First-principles data

[r2SCAN+SOC] La₉In₃C₂ in P3̄m1: density of states within about 0.4 eV of the Fermi level = 0.757 states/eV per atom
[r2SCAN meta-GGA] HfZr2Ti2N5 in Immm, (010) surface, 8.9 Å film: mean distance to the nearest neighbour = 2.138 Å, distance between the film's outermost nuclei = 6.851 Å, shortest distance between two atoms = 2.046 Å
[DFT (PBEsol)] Ga₃Al₃SbP₂As₃ in Cm (remark: doubtful): mean electron effective mass = 0.24 electron masses
[r2SCAN meta-GGA] MnPt₂Ni₉, (0001)-oriented film, approx. thickness: 12 Å, orientation: {111} (parent cubic basis), substitution: Pd for outermost Ni: work function = 5.03 eV